Calculated properties

Formula & Symmetry & Case & Theory & Electron effective mass [m₀] \\
\hline
ordered ZnS₀.₈Se₀.₂ & R3m, rhombohedral & - & PBE+D3 & 0.17 \\
ordered In₀.₅Ga₀.₅N & P3m1, trigonal & under uniaxial strain of +1.5% in the [11̄00] direction & LDA & 0.07 \\
ordered Ga₀.₅Al₀.₅N & R3m, rhombohedral & - & GLLB-SC & 0.24 \\
erniggliite (Tl₂As₂SnS₆) & - & uniaxial [0001] strain of +1.5%, laterally clamped & PBE & 0.56 \\
LiCaAlF₆ & P3̄1c, trigonal & ε_biax = +1.5% in the (0001) plane, all other strains zero & LDA & 0.57 \\
Ag2GaAlO4 & C2/m & at 15 GPa & PBE+D3(BJ) & 0.28 \\
Ca₂ZrSnO₆ & P4/mmm, tetragonal & - & r2SCAN & 0.34 \\
ordered Mg₀.₂Zn₀.₈O & C2/m, monoclinic & under uniaxial strain of +0.75% in the [001] direction & r2SCAN+D4 & 0.25 \\